When a Zn atom (bonded to 4 O; 2.17 Å from the defect) at an O vacancy holding two H (charge +2; as one H on metal and a hydroxyl; the missing O was bonded to 4 Zn; nearest metals Zn at 1.9 Å, Zn at 2.0 Å, Zn at 2.2 Å, Zn at 2.4 Å and Zn at 2.7 Å) in a-InZnO (In:Zn = 1:5) is calculated with r2SCAN (remark: not checked against measurements; a learned potential made the glass; without the cell's charged background, about 0.2 eV higher per unit of positive charge; with the core hole its sign may differ), the initial-state Zn 1s core-level binding energy shift relative to the Zn average in the defect-free film is 0.03 eV and the initial-state zinc 1s core-electron binding energy minus that of the same atom without the defect is -0.09 eV.
When the aqueous oxidation of the Ge-Ge bond of Ge(GeH3)(OH)2-GeH3 (a cluster model of germanium) by peracetic acid (3 further explicit waters, etchant at 1 mol/L, multistep oxidation) is calculated with ωB97M-V/C-PCM//B3LYP-D4 (remark: this method missed its lab check; probably too high, as this functional overestimates saddles with a long O-O bond), the Gibbs energy of the second transition state relative to the separated reactants, 2 Ge-O bonds form, Ge-Ge breaks and O-O breaks, 25 °C is 110.1 kJ mol⁻¹.
We ran transition-state theory with Eckart tunneling on PW6B95-D3(BJ)//ωB97X-D3(BJ) on the gas-phase formation of SiHClI2 and SiHCl3 from SiH2I2 and SiCl4 via ligand exchange (remark: not checked against measurements) and found that its common logarithm of the high-pressure limiting rate coefficient in cm³ molecule⁻¹ s⁻¹ at 100 °C is -38.3, its common logarithm of the high-pressure limiting rate coefficient in cm³ molecule⁻¹ s⁻¹ at 200 °C is -33.5, its common logarithm of the high-pressure limiting rate coefficient in cm³ molecule⁻¹ s⁻¹ at 300 °C is -30.3 and its common logarithm of the high-pressure limiting rate coefficient in cm³ molecule⁻¹ s⁻¹ at 400 °C is -28.1.
We ran ωB97X-D3(BJ) on gaseous Pt(CO)2(thf)⁻ (doublet, in loosely held pieces, anion of: dicarbonyl(tetrahydrofuran)platinum) and found that its Hirshfeld charge on Pt is -0.20 e and its Hirshfeld spin population ρ_spin(Pt) is 0.14.
When an O atom (neighbours Ga at 1.82 Å (which has 4 O), Ga at 1.83 Å (4 O), Zn at 2.01 Å (5 O)) in a-GaZnO (Ga:Zn = 2:1) (defect-free, quenched sample 7, 1 eV broadening, energy scale calibrated to ZnO's measured peak) is calculated with LAK with a full core hole on r²SCAN geometries (remark: such values missed their lab check; a learned potential made the glass), the O K-edge onset energy (σ = 0.25 Mb) is 532.26 eV, the spectral centroid Ec of the oxygen K-edge absorption in the range 528 to 548 eV is 538.76 eV, the position of the 1st of 2 absorption peaks at the O K edge is 534.6 eV and the O K-edge absorption peak energy (2nd of 2 peaks) is 544.9 eV.
We ran r²SCAN+rVV10 on a 2-atom Nb cluster on bare wurtzite ZnO(10-10) (lowest flat-lying form) and found that its shortest Nb-Nb distance in the cluster is 2.55 Å, its shortest distance to a surface O atom is 1.93 Å, its net Bader charge of the cluster is 2.26 e, its net spin magnetization of the cluster by Hirshfeld partitioning is 0.8 μB and its metal–support adhesion energy of the whole cluster, with the free cluster held in its adsorbed shape (positive if bound) is 6.63 eV.
We ran LDA on r²SCAN+rVV10 geometries on a short-circuited TiN(111)/HfO2(001)/TiN(111) capacitor with a polar Pca2_1 film and Ti-terminated electrodes (8 cation planes thick, rock-salt TiN strained to fit the film, abrupt single-domain model, polarization counted from cubic fluorite, with 1/2 O removed and 1/2 F added for each outermost cation at its top interface, polarized toward the top interface) (remark: not checked against measurements) and found that its electric field in the film perpendicular to the interfaces (positive in the polarisation direction) is -0.4 MV/cm.
When the pre-reaction complex of the gas-phase protolysis W(OH)F5 + H2O → W(OH)2F4 + HF (singlet) is calculated with ωB97X-D3(BJ), the H–F distance (bond formed in the reaction) is 2.29 Å and the H-F Mayer bond order (bond formed by the reaction) is 0.00.
We ran HSE06 on H_i in the interfacial region of SiO2 on Ge(001) (5.6 Å into the amorphous SiO2 from interface 2, bonded to 1 O at charge +1, bonded to 1 Si at charge -1, Fermi level at the VBM of Ge, against H2 molecules) (remark: one site in one model; its depth differs with its charge; not checked against measurements) and found that its defect formation energy in charge state +1 is 0.44 eV.
We ran rev-vdW-DF2 on the reaction MoCl5* → MoCl4* + Cl* on Si-terminated tetragonal MoSi2(112) precovered with 4.8 Cl per nm² (1.24 nm² cell) (remark: this method missed its lab check on clean surfaces' barriers; the surface itself rearranges; the layer rearranges into a higher form than its reference, and a lower one may exist; it may split as it lands) and found that its transition-state energy relative to the adsorbed reactant is 0.57 eV.
When a Zn atom (bonded to 4 O; 3.11 Å from the defect) at an O vacancy (charge +2; the missing O was bonded to 1 Ga and 3 Zn; nearest metals Ga at 1.8 Å, Zn at 2.2 Å, Zn at 2.3 Å, Zn at 2.3 Å and Zn at 3.1 Å) in a-GaZnO (Ga:Zn = 1:2) is calculated with LAK on r²SCAN geometries (remark: such values missed their lab check; a learned potential made the glass), the QCC C_Q for Zn-67 is 17.4 MHz.
When B on Mg's site next to F on O's site in MgO (Fm-3m) (charge +1, spin 1/2, about Cs symmetry) is calculated with r²SCAN on HSE06 geometries, the total spin-up minus spin-down population of the B atoms is 0.64 electrons, the total spin-up minus spin-down population of the F atoms is 0.04 electrons, the total spin-up minus spin-down population of the Mg atoms is 0.06 electrons and the total spin-up minus spin-down population of the O atoms is 0.26 electrons.
We ran r2SCAN on an O atom (bonded to 2 In and 2 Zn; 3.14 Å from the defect) at an O vacancy holding one H (charge +1; as H on metal; the missing O was bonded to 1 Ga and 3 Zn; nearest metals Zn at 1.8 Å, Zn at 2.0 Å, Zn at 2.3 Å, Ga at 2.9 Å and Zn at 3.4 Å) in amorphous In-Ga-Zn oxide (In:Ga:Zn = 2:1:3) (remark: not checked against measurements; a learned potential made the glass; without the cell's charged background, about 0.2 eV higher per unit of positive charge; with the core hole its sign may differ) and found that its initial-state O 1s core-level binding energy shift relative to the O average in the defect-free film is 0.17 eV and its initial-state oxygen 1s core-electron binding energy minus that of the same atom without the defect is 0.08 eV.
When one triplet O2 molecule in MgSiO3 in the amorphous state (at one cell's lowest site, centred 2.25 Å from the nearest atom of the undisturbed glass, closest contact O to Mg 2.48 Å) is calculated with r²SCAN on r²SCAN+rVV10 geometries (remark: not checked against measurements; a learned potential made the glass; the search can miss sites where the gas takes an electron or reacts), the ΔE_sol (free gas → dissolved state, negative if exothermic) is 0.57 eV.
We ran DD-PBE0 on HSE06 geometries on the (Y(Al)–Ge(Al)) defect complex in wurtzite AlN (charge 0, spin 1/2, about C1 symmetry, nucleus: Y with 5 N at 2.16 to 2.93 Å, part of the defect, 2.92 Å from the atom with the most spin) (remark: this charge is never the stable one; the isotropic part lacks core polarization) and found that its A_iso(⁸⁹Y) is -18.1 MHz and its A_dip(⁸⁹Y) (A∥ = A_iso + 2A_dip) is -6.59 MHz.
When the reaction 5 Ti(N(CH3)2)4(g) + 12 SiHCl3(g) → Ti5Si3(s) + 9 SiCl4(g) + 20 CH3NCH2(g) + 16 H2(g) is calculated with ωB97M(2) with measured sublimation enthalpies and rev-vdW-DF2's formation energy of the solid (remark: the same calculation in ωB97M-V missed its lab check), the reaction enthalpy at 298 K is 22.58 eV.
When a surface Ge atom (bonded to 3 Ge, and to Cl of the adsorbate; 0.7 Å below the adsorbate-free surface's top heavy atom) beside intact adsorbed TaCl5 on clean (100) surface of germanium with p(2×2) ordering of buckled dimers (coverage 0.78 per nm²) is calculated with PBEsol ΔSCF on r²SCAN+rVV10 geometries (remark: its lab check passed, but had no case like this; a 3p hole stands in for the 3d one), the Ge 3d5/2 core ionization energy (relative to the vacuum level of the surface with no adsorbate, calibrated using one experimental peak) is 34.13 eV and the Ge 3d5/2 relative binding energy (substrate line set to zero) is 0.30 eV.
When tetragonal (P42/nmc) Hf0.5Zr0.5O2 with Ga on 6.25% of the cation sites and P on 6.25% of the cation sites (stress-free, one quasi-random Hf14Zr14Ga2P2O64 cell) is calculated with r²SCAN+rVV10 (remark: the tetragonal cell is distorted, and is tetragonal only on average), the mean Bader charge on Ga atoms is 2.01 e, the mean Bader charge on Hf atoms is 2.73 e, the mean Bader charge on Zr atoms is 2.70 e, the mean Bader charge on P atoms is 3.87 e and the mean Bader charge on O atoms is -1.37 e.
We ran r2SCAN on an O atom (bonded to 2 In and 1 Ga; 3.20 Å from the defect) at an O vacancy (charge 0; the missing O was bonded to 3 In and 1 Ga; nearest metals In at 1.6 Å, In at 2.0 Å, Ga at 2.4 Å, In at 2.4 Å and In at 3.7 Å) in amorphous In-Ga oxide (In:Ga = 1:1) (remark: such values missed their lab check; a learned potential made the glass) and found that its C_Q(¹⁷O) is 4.43 MHz and its quadrupole asymmetry parameter η is 0.75.
When an ordered monolayer of the carboxylic acid C19H38O2 (R-COOH → RCOO* + ½ H2, R = octadecyl) on (110) face of bare niobium (5.21 molecules per nm², 2 per cell) is calculated with rev-vdW-DF2 (remark: this kind of calculation missed its lab check; such changes were mostly too negative; a carboxylate has bent over, and binds through its carbon too), the work-function modification Δϕ due to the coating is -1.14 eV.
We ran PBEsol on the Mo monomer on Ta(110) with a quarter of the first-layer atoms replaced by Si (remark: not checked against measurements; the adatom is metastable, as it's lower once it enters or rearranges the surface; it may sink or react before it hops; the added element's arrangement is assumed) and found that its exchange diffusion barrier with a surface atom is 0.851 eV.
When a Si atom (in Cl4Si2; bonded to Cl and Si, and to 2 O of the surface) of the adsorbed product of the step O-H* + O-Si(SiCl3)Cl2* → (O)2Si(SiCl3)Cl* + HCl (earlier: Si2Cl6 binds at O-H and loses Cl as HCl; SiCl3 = trichlorosilyl) on hydroxyl-terminated α-Al2O3(0001) at a bridging OH coverage of 15.3 nm⁻² (coverage 0.73 per nm²) is calculated with r²SCAN ΔSCF on r²SCAN+rVV10 geometries (remark: not checked against measurements; the product may have lower forms), the Si 2p3/2 BE shift (reference: Si attached to Si and 3 Cl in Si2Cl6 vapor) is -3.04 eV, the initial-state Si 2p3/2 binding energy shift with respect to Si bound to 3 Cl and another Si in gaseous Si2Cl6 is -2.35 eV and the Si 2p3/2 final-state shift vs. Si with 3 Cl and one Si as nearest neighbors in Si2Cl6 vapor is -0.69 eV.
When an H atom (of a hydroxyl; nearest O at 0.977 and 1.95 Å; its O has Ga at 1.90 Å (which has 4 O), Ga at 2.06 Å (5 O)) at interstitial H (charge +1; as a hydroxyl; nearest metals Ga at 2.4 Å, Ga at 2.6 Å, Ga at 2.9 Å, Ga at 2.9 Å and In at 3.1 Å) in a-InGaO (In:Ga = 1:5) is calculated with r2SCAN (remark: such values missed their lab check, which had only other elements; a learned potential made the glass; includes a lasting rearrangement of the glass), the electric quadrupole coupling constant C_Q of the ²H nucleus is 0.257 MHz and the quadrupole asymmetry parameter η is 0.05.
When gaseous AsH2(vinyl) (name: vinylarsine) is calculated with binary-encounter-Bethe (BEB) theory on G0W0 levels//ωB97X-D3(BJ) (remark: this method missed its lab check), the peak electron-impact TICS is 10.2 Å².